Computed values

| Compound | Symmetry | System | Method | Remark | Result |
|---|---|---|---|---|---|
| fcc Ir | Fm-3m | Ir migration by the vacancy mechanism, path: a nearest-neighbour hop | DFT (r2SCAN) | the same calculation in PBEsol missed its lab check | migration volume (positive if pressure raises the barrier) 3.5 Å3; minimum ∂E_m/∂ε_biax over orientations, (111) plane, tensile strain positive -165 meV/%; highest slope of migration energy vs. tensile biaxial strain in the (111) plane among hop orientations -84 meV/%; smallest signed change in migration barrier per unit tensile strain over all orientations, uniaxial stress along [100] -195 meV/%; upper limit over orientations of the slope of hopping barrier versus tensile strain, uniaxial loading along [100] 43 meV/% |
| ZB indium phosphide | - | Ge–vacancy pair moving on the In sublattice, path: the lowest for long-range travel, charge -2 | DD-r2SCAN | the same calculation in r2SCAN missed its lab check | migration volume (positive if pressure raises the barrier) -0.7 Å3; minimum ∂E_m/∂ε_biax over orientations, (001) plane, tensile strain positive -55 meV/%; highest slope of migration energy vs. tensile biaxial strain in the (001) plane among hop orientations 119 meV/%; smallest signed change in migration barrier per unit tensile strain over all orientations, uniaxial stress along [110] -31 meV/%; upper limit over orientations of the slope of hopping barrier versus tensile strain, uniaxial loading along [110] 66 meV/% |